formula, case, theory, remark, log10 of the reaction rate per bond in 1/s from the Eyring equation at 80 °C with 1 M etchant
the aqueous cleavage of the Si-O bond of Si(CH3)2(OH)-OSiH3 (a cluster model of a low-k organosilicate) by HF2⁻, "3 further explicit waters, etchant at 1 mol/L, associative path", LC-ωPBE-D3(BJ)/SMD//B3LYP-D4, this method missed its lab check; the change with temperature is unreliable, 0.0